Computed values

Formula & System & Theory & Remark & Result \\
\hline
Si(100)-(2×1) with every dimer capped by one OH and one H, the OH groups aligned on one side of the row & F atom (in a molecule with no bond to the surface; bonded to Cl) of intact adsorbed ClF3, coverage 0.85 per nm² & PBEsol ΔSCF on r2SCAN+rVV10 geometries & not checked against measurements; the surface is metastable, as it has a lower form; at best metastable, as a reacted form is lower; less sure, as electrons probably drifted into a level that the hole pulls down; a charge-transfer final state, so the main line may lie higher & F 1s core-level shift relative to F bonded to Cl in gas-phase ClF$_3$ (heavy-atom neighbor at 1.61 Å) -5.68 eV \\
clean cubic TaN(100) in a distorted geometry & F atom (bonded to Ta of the surface) of reacted CF (split into C (on N and Ta) and F (on Ta)), coverage 0.65 per nm² & RPBE ΔSCF on r2SCAN+rVV10 geometries & not checked against measurements; the thin slab distorts; the surface is metastable, as it has a lower form; the slab is probably too thin, so it may be 0.4 eV off; other products may be lower & F 1s BE shift (after adding the work function of the surface without adsorbates, reference: F attached to H in HF vapor) -6.87 eV \\